According to DFT-PBEsol, GaRu3 (Fm-3m) has a net spin moment of 0.32 μB/atom.

At the DFT-PBEsol level, Fe4Ni (Fmmm) ((001) biaxial strain, ε = -1%) shows a net spin moment of 1.88 μB/atom. As measured, unstrained Fe0.8Ni0.2 (alloy) has a saturation moment per atom of 2.22 μB.